According to DFT (LDA), orthorhombic PbSn$_{2}$HgS$_{4}$ (space group Cmmm) has a density of states within about 0.2 eV of the Fermi level of 0.144 states/eV per atom. According to MACE-MPA-0 (machine-learned potential), Mn2Al (space group I4/mmm) (-0.5% biaxial strain in the (110) plane) has a volume of 11.6 Å³/atom.